Calculated properties

compound	case	functional	remark	¹⁹⁵Pt dipolar hyperfine constant A_dip (A∥ = A_iso + 2A_dip) [MHz]
silicon (Si)	Pt_Si-Sn_Si associate, charge -1, spin 1/2, about C1 symmetry, nucleus: Pt with 3 Si at 2.31 Å and 1 Sn at 2.56 Å, part of the defect and with the most spin	DD-PBE0 on HSE06 geometries	transition-metal guests' couplings missed their lab check; sensitive to the k-mesh; rough, as it's sensitive to the k-mesh; the orbital term is left out, and may be large	247
germanium (Ge)	point defect Pt_Ge, at the measured lattice, charge -1, spin 1/2, about Cs symmetry, nucleus: Pt with 4 Ge at 2.37 to 2.39 Å, part of the defect and with the most spin	PBEsol on HSE06 geometries	transition-metal guests' couplings missed their lab check; not a gapped ground state in this method; sensitive to the k-mesh; rough, as it's sensitive to the k-mesh; the orbital term is left out, and may be large	80.2